Computed values

compound  system  method  remark  result
β-Si3N4(0001) slab terminated by 6.0 NH2 and 6.0 NH per square nanometer of surface  C atom (in C5HF6O2, which has no bond to the surface; bonded to H and 2 C) of reacted hexafluoroacetylacetone (enol) (split into C5HF6O2 (with no bond to the surface) and H (on N)), coverage 0.67 per nm²  PBEsol ΔSCF on r2SCAN+rVV10 geometries  not checked against measurements; other products may be lower  C 1s binding energy shift vs. C bound to H and 2 C in gaseous hexafluoroacetylacetone -3.52 eV
bare RuAl(110) surface  surface Ru atom (bonded to H, 6 Al and 4 Ru; level with the adsorbate-free surface's top heavy atom) beside reacted Si(OEt)4 (split into C6H15O3Si (on Al and Ru) and C2H5O (on Al and Ru)), coverage 1.00 per nm²  RPBE ΔSCF on r2SCAN+rVV10 geometries  its lab check passed, but had no case like this; its calibration, in a metal, may not carry over; other products may be lower  Ru 3d5/2 binding energy (referenced to the Fermi level, calibrated to one measured line) 278.48 eV